formula  symmetry  case  method  remark  result
the reaction (Cp)* → CHCHCHCHCH* on Ni(111)  -  -  harmonic transition-state theory on r2SCAN+rVV10//rev-vdW-DF2  the same calculation in rev-vdW-DF2 missed its lab check on barriers  lg(k_fwd/s⁻¹) at 200 °C 3.6; lg(k_fwd/s⁻¹) at 300 °C 5.1; lg(k_fwd/s⁻¹) at 400 °C 6.3; common logarithm of the rate constant of the back reaction in s⁻¹ at 300 °C 9.0
pair of neutral Na and Te atoms in vacuum  -  zero of energy at infinitely separated atoms, lowest electronic state obtained  scalar-relativistic MP2  not checked against measurements  interatomic potential at 1.3 Å 27.94 eV; interatomic potential at 1.4 Å 19.22 eV; interatomic potential at 1.5 Å 13.32 eV; interatomic potential at 1.6 Å 9.163 eV; interatomic potential at 1.8 Å 3.907 eV; interatomic potential at 2 Å 1.056 eV
gas-phase ion-pair formation e⁻ + HfCpH2 → HfCpH⁺ + H⁻ + e⁻  -  -  B2GP-PLYP-D3(BJ)//ωB97X-D3(BJ)  not checked against measurements  reaction threshold energy from thermochemistry at 0 K 8.72 eV
Cl atom loss from gaseous ZrCl2(OH) to form ZrCl(OH)  -  -  ωB97M-V//ωB97X-D3(BJ)  not checked against measurements; a ground state's spin is unsure  bond dissociation energy D_0 5.39 eV
h-boron nitride  -  carbon substitutional on nitrogen, at the measured lattice, charge -1, atom: N with 3 B at 1.42 to 1.47 Å, 2.5 Å from the defect  r2SCAN ΔSCF  such values missed their lab check  N 1s core-level binding energy shift from the defect-free crystal -1.32 eV; initial-state N 1s binding-energy shift with respect to the pristine crystal -1.25 eV; ΔE_B(N 1s) due to final-state effects (vs. the pristine host) -0.07 eV
wurtzite GaN with Be on 8.33% of the cation sites and Sn on 8.33% of the cation sites  -  stress-free, one quasi-random Ga40Be4Sn4N48 cell, single domain  HSE06  not checked against measurements  piezoelectric tensor element e33 0.78 C/m2; piezoelectric tensor element e31 -0.42 C/m2; piezoelectric tensor element e15 -0.28 C/m2; piezoelectric stress constant e31,f of a clamped thin film -0.62 C/m2
the gas-phase dissociative ionization e⁻ + LaCl2(NCO) → LaCl(NCO)⁺ + Cl + 2 e⁻  -  -  B2GP-PLYP-D3(BJ)//ωB97X-D3(BJ)  not checked against measurements  reaction threshold energy from thermochemistry at 0 K 11.09 eV
amorphous indium-gallium oxide (3:1 In:Ga)  -  O atom (bonded to 3 In; to 4 In without the defect; 2.85 Å from the defect) at an O vacancy (charge +2; the missing O was bonded to 4 In; nearest metals In at 2.4 Å, In at 2.5 Å, In at 2.6 Å, In at 3.1 Å and In at 3.2 Å)  r²SCAN  not checked against measurements; a learned potential made the glass; includes a lasting rearrangement of the glass; without the cell's charged background, about 0.2 eV higher per unit of positive charge; with the core hole its sign may differ  ΔE_B(O 1s, initial state) with respect to the pristine-film O average 0.09 eV; initial-state O 1s core-level binding energy shift relative to the same atom in the defect-free structure -0.33 eV
formation of SiF(OH)3 and SnH4 from HF and Si(OH)3(SnH3) in aqueous solution  -  undissociated species, c = 1 mol/L, pure H2O as implicit solvent only  PBE0-D3(BJ)/SMD//B3LYP-D4  checked against only a few measurements; the continuum hydrates HF too weakly  free energy of reaction ΔG_r (T = 25 °C) -124.8 kJ mol⁻¹
O at the coincidence interface of Rh(111) with Si-terminated 3C-SiC(111)  -  one solute atom per 0.75 nm², matched at 4:3 surface cells, rotated by 30°, SiC strained by 0.7% and 0.7%  PBEsol  the same calculation in r2SCAN missed its lab check; an idealized interface, with no sites tried inside the SiC; the conductor would break within itself first  solute-induced change in the work of separation per solute atom in the Rice-Wang model, solute on the Rh side after fracture (negative = embrittling) -1.83 eV
dissociative electron attachment to gas-phase MoOClI yielding MoOCl⁻ + I  -  -  B2GP-PLYP-D3(BJ)//ωB97X-D3(BJ)  not checked against measurements; a ground state's spin is unsure  reaction threshold energy from thermochemistry at 0 K 1.78 eV
gas-phase dissociative electron attachment e⁻ + Hf(NMe2)(OH) → Hf(OH)⁻ + NMe2  -  -  PBE0-D3(BJ)//ωB97X-D3(BJ)  not checked against measurements  reaction threshold energy from thermochemistry at 0 K 3.72 eV
Mo(CO)4(ads) → Mo(CO)3(ads) + CO(ads) on hexagonal MoSi2(10-11) (Si termination)  -  -  rev-vdW-DF2  -  Mo-C separation at the saddle point for the dissociating bond 2.60 Å; magnitude of the imaginary vibrational wavenumber at the saddle point, slab kept rigid 133 cm⁻¹; net Bader charge of the adsorbate at the transition state -0.61 e; zero-point energy contribution to the forward activation barrier 0.00 eV
zinc-blende GaP  F-43m  Na on Ga's site, charge -2, no free-carrier scattering, 1e20 defects/cm³  PBEsol (partly with r2SCAN force constants) + T-matrix and Boltzmann transport  the same calculation in r2SCAN missed its lab check on dopants that give free carriers  phonon thermal conductivity at 300 K with the defect's mass mismatch but unchanged force constants 69.9 W/mK
gas-phase dissociative electron attachment e⁻ + AlEt2Cl → AlEtCl + C2H5⁻  -  -  ωB97M-V//ωB97X-D3(BJ)  not checked against measurements  reaction threshold energy from thermochemistry at 0 K 3.59 eV
diffusion of the Ru vacancy along the Σ9 (221)[1-10] symmetric tilt grain boundary in CsCl-type RuAl  -  -  PBEsol  not checked against measurements  defect segregation energy with respect to bulk RuAl (negative = bound) -0.87 eV
amorphous Al2O3 surface with an OH density of 7.2 nm⁻²  -  reaction C5H7O2* + H* → Hacac at a full inhibitor layer of acetylacetone (enol) (bound by Hacac + OH* → C5H7O2* + H2O; 3.6 per nm²), simulation cell cross-section 1.11 nm²  rev-vdW-DF2//r2SCAN+rVV10  r2SCAN+rVV10 missed its lab check on layers' densities and losses; one patch of a glass that a learned potential made; the slab has a lower form  activation barrier 1.21 eV; reaction energy ΔE, products in the adsorbed state 0.60 eV; ΔE_rxn (separated products) 1.03 eV; gaseous product desorption energy 0.43 eV
3L-WSe2 with the stacking sequence AbA CaC AcA  -  stacking notation starts at the bottom, capitals mark anions  optB86b-vdW  not checked against measurements  difference in mean electrostatic potential at the atomic sites (layer 2 minus layer 1, counted from the bottom) 57.7 mV; difference in mean electrostatic potential at the atomic sites (layer 3 minus layer 2, counted from the bottom) -8.2 mV
bare Cu(111)  -  reaction Ru(tmm)(CO)3 → Ru(tmm)(CO)2* + CO* (Ru(tmm)(CO)3 = tricarbonyl(trimethylenemethane)ruthenium) at a full inhibitor layer of methanethiol (bound by MeSH → CH3S* + ½ H2; 6.1 per nm²), less one molecule per cell,, 1.48 nm² cell, gas at 10 Pa  transition-state theory on r2SCAN+rVV10  not checked against measurements; a spectator ligand has slipped on or left its metal; an unconfirmed saddle; the inhibitors move aside, over an unknown barrier; the product can fall back, so it assumes a further step that takes 1 s; the top may be a constrained point on the way into the layer; with estimated vibrations  log10 of the site-normalised net rate (s⁻¹) at 150 °C, parallel reactions not considered -19.7; log10 of the site-normalised net rate (s⁻¹) at 250 °C, parallel reactions not considered -18.4; log10 of the site-normalised net rate (s⁻¹) at 350 °C, parallel reactions not considered -17.6
cleavage of chlorine from surface-bound SiCl3F, with SiCl2F and Cl both staying adsorbed, on TaSi2(10-12) terminated by silicon  -  -  rev-vdW-DF2  -  Si-Cl separation at the saddle point for the dissociating bond 2.16 Å; magnitude of the imaginary vibrational wavenumber at the saddle point, slab kept rigid 92 cm⁻¹; net Bader charge of the adsorbate at the transition state -0.25 e; zero-point energy contribution to the forward activation barrier -0.03 eV
Nb on W's site beside an adatom of H in free-standing monolayer 2H-WS2  -  -  dielectric-dependent range-separated hybrid r2SCAN  -  stable defect charge q (E_F = midgap) 0.00 e; most positive stable charge state 0.00 e; minimum stable defect charge q_min -1 e
Sn(NMe2)4 adsorbed on bare Ir(111)  -  associative (non-dissociative) adsorption at 0.98 nm⁻²  rev-vdW-DF2  the same calculation in r2SCAN+rVV10 missed its lab check; partly dissociated, with a bond stretched by over 18%; at best metastable, as a reacted form is lower in r2SCAN+rVV10  E_ads (negative for stable adsorption) -3.94 eV
SiClBr⁺ + H + 2e⁻ channel in electron ionization of gaseous SiHClBr  -  -  r2SCAN-D4//ωB97X-D3(BJ)  not checked against measurements  reaction threshold energy from thermochemistry at 0 K 11.37 eV
B-tantalum(V) oxide  -  aluminum substitutional on tantalum, Δμ_i = 0 for all elements, relative to the elemental phases  r2SCAN with HSE06 band edges  not checked against measurements  ΔH_f (E_F = E_VBM + E_g/2) 2.82 eV; q minimizing the formation energy E_f(q) at E_F = E_g/2 above the VBM -2 e